When a neutral As-on-Bi antisite in Pd5BiAs (P4/mmm) (28-atom cell) is calculated with optB88-vdW, the near-Fermi-level density of states (DOS, window half-width ≈ 0.4 eV) is 0.534 states/eV per atom.
When a Pd-for-Au substitution in hexagonal Au₃Cu₂Zn₃ (P6̄2m) (1 in 9) is calculated with rev-vdW-DF2, the near-Fermi-level density of states (DOS, window half-width ≈ 0.4 eV) is 0.312 states/eV per atom.
We ran LDA on an Ag-for-Cu substitution in orthorhombic IrCu₂Al₄ (Cmmm) (25% Ag) and found that its near-Fermi-level density of states (DOS, window half-width ≈ 0.4 eV) is 0.233 states/eV per atom.
When hexagonal Y₆AlTe₂ (P6̄2m) is calculated with vdW-DF3-opt1, the near-Fermi-level density of states (DOS, window half-width ≈ 0.4 eV) is 1.321 states/eV per atom.
We ran r²SCAN on Co3CuS8 (R-3) and found that its near-Fermi-level density of states (DOS, window half-width ≈ 0.4 eV) is 0.540 states/eV per atom.
We ran PBEsol on neutral antisite vanadium on the Al sublattice in rhombohedral VMoMnFeAl (R3m) (35-atom cell) and found that its near-Fermi-level density of states (DOS, window half-width ≈ 0.4 eV) is 0.724 states/eV per atom.
We ran LDA (VWN) on tetragonal Ru₂Al₃ (I4/mmm) and found that its near-Fermi-level density of states (DOS, window half-width ≈ 0.4 eV) is 0.342 states/eV per atom.
When a neutral Mn-on-Rh antisite (8-fold site) in Ti2MnRh2CuGa2 (P-4m2) (32-atom cell) is calculated with r²SCAN, the near-Fermi-level density of states (DOS, window half-width ≈ 0.4 eV) is 0.415 states/eV per atom.